With HSE06, we obtain for ordered Na2Se0.5S0.5 (space group P4/mmm, No. 123) a calculated energy gap of 3.24 eV.